Computed values

La5Sc4Ga4 [I4/m, no. 87] by DFT-r2SCAN => average Bader charge of La 1.01 e, average Bader charge of Sc 1.00 e, average Bader charge of Ga -2.20 e
Mg2Ni2Ta2O9 [P-3c1, no. 165] by r2SCAN+U => ab-plane hole mass 5.8 m₀, mh* along c 12 m₀
Y3RhGa3Sn2 [P-62m, no. 189] by DFT-r2SCAN => volume per atom 21.8 Å³ per atom
V6WMn2 [C2/m] by DFT-r2SCAN => stiffness coefficient c11 365 GPa, stiffness coefficient c12 147 GPa, stiffness coefficient c13 180 GPa, stiffness coefficient c22 401 GPa, stiffness coefficient c23 163 GPa, stiffness coefficient c33 352 GPa
Sr6Bi2Ga12O27 [R3, no. 146] by DFT-r2SCAN => incompressibility 82 GPa
Pd6Sb2As [P-62m, no. 189] by DFT-r2SCAN => DOS at EF 0.63 per eV per atom
Y2NiAs2 [P63/mmc] by DFT-r2SCAN => width of the energy range where the principal components of Re ε differ in sign 0.16 eV, mean ε2 over 800–2500 nm (interband only, no Drude term) 13
YSc2RhIn3Ge2 [Amm2] by DFT-r2SCAN => DOS at EF 0.29 per eV per atom
CoPd3 [P4/mmm] by DFT-r2SCAN => ε1 at 633 nm -16, imaginary relative permittivity (2nk) at 633 nm 21
LaRhCu2 [Pmmn, no. 59] by DFT-r2SCAN => average Bader charge of La 1.33 e, average Bader charge of Rh -0.99 e, average Bader charge of Cu -0.17 e
C4H5LiO2 [C2/c, no. 15] by r2SCAN+rVV10 => me* at 12° from [101] 3.7 m₀, b-axis electron effective mass 6.6 m₀, electron effective mass at 22° from the c axis 24 m₀
Y3Rh2Sn7 [Cmmm, no. 65] by DFT-r2SCAN => ωp 3.85 eV, square root of the mean-square Fermi velocity 5.30 ×10⁵ m/s, ρ0 × λ 19.1 ×10⁻¹⁶ Ω m², minimum plasma frequency 2.45 eV, max. plasma freq. 4.41 eV, best-axis ρλ 15.1 ×10⁻¹⁶ Ω m²